Simulation summary

Within r2SCAN meta-GGA, ordered Ti$_{7}$Ta$_{0.5}$Nb$_{0.5}$ (Amm2, no. 38) is found to have a mean Ti Bader volume of 16.2 Å³, a mean Ta Bader volume of 28.7 Å³ and a mean Nb Bader volume of 25.0 Å³. Within r2SCAN meta-GGA, BaSrGa$_{2}$Si$_{2}$ (P-3m1, no. 164) is found to have a mean Ba Bader volume of 28.6 Å³, a mean Sr Bader volume of 20.2 Å³, a mean Ga Bader volume of 23.7 Å³ and a mean Si Bader volume of 27.7 Å³.